First-principles data

| compound | space group | system | method | remark | ΔE_sub [eV] |
|---|---|---|---|---|---|
| MgLa3AlS7 | P63 | Se substituting for S (site 3 of 3), 1 in 14 | GAM | doubtful: it includes the strain energy of another functional's geometry | 0.51 |
| tetragonal Ag₂Cu₃ | P4₂/m | Cu-site Cd (CdCu) (next to 6 Ag and 6 Cu), 1 out of 18 | DFT (r2SCAN) | - | -0.07 |
| MgCuSb | Cmc21 | Se substituting for Sb, 1 in 8 | r2SCAN+SOC | doubtful: it includes the strain energy of another functional's geometry | 0.02 |
| bcc Mo | - | substitutional Ti (TiMo), 1 out of 32 | PET-MAD-S 1.6 (machine-learned potential) | - | -0.89 |
| 1T-TiS2 | P-3m1 | Zn substituting for Ti, 1 in 9 | hybrid DFT (HSE06) | doubtful: it includes the strain energy of another functional's geometry | 5.53 |
| InAl2P3 | Cc | S substituting for P (site 3 of 3), 1 in 24 | AM05 | doubtful: it includes the strain energy of another functional's geometry | 0.31 |
| rhombohedral MgY₄Zn₂Al | R-3m | Y-site Sc (ScY) (14-fold site), 1 out of 16 | DFT (PBEsol) | - | 0.14 |
| BaIn2O4 | P21/m | Ga substituting for In (site 1 of 2), 1 in 8 | PET-OMat-S (machine-learned potential) | - | -0.14 |
| L12 PtNi3 | Pm-3m | Sc substituting for Ni, 1 in 24 | DFT (r2SCAN) | doubtful | -1.78 |
| Mg2SiO4 | P-3m1 | Pd substituting for Si, 1 in 6 | DFT (PBEsol) | - | 9.29 |
| 2H-TaS₂ | P6₃/mmc | Ta-site Sn (SnTa), 1 out of 8 | r2SCAN+D3(BJ) | - | 4.20 |
| cinnabar-type HgSe | - | Se-site Bi (BiSe), 1 out of 12 | HSE06+D3(BJ) | doubtful: it includes the strain energy of another functional's geometry | 1.53 |
| cubic V₆IrGe | Pm-3 | Ge-site Al (Al_Ge), 1 out of 4 | hybrid DFT (HSE06) | - | 0.60 |
| triclinic In₂AlNP₂ | P1 | N-site C (CN) (next to 4 In), 1 out of 4 | hybrid DFT (HSE06) | doubtful: it includes the strain energy of another functional's geometry | 2.26 |
| trigonal ZrRuI₆ | P31m | Zr-site Sc (ScZr), 1 out of 6 | PET-OMat-S (machine-learned potential) | doubtful: it includes the strain energy of another functional's geometry | -0.50 |
| GaAl3B2As6 | P3m1 | Se substituting for As (site 3 of 6), 1 in 24 | rev-vdW-DF2 | doubtful: it includes the strain energy of another functional's geometry | 0.02 |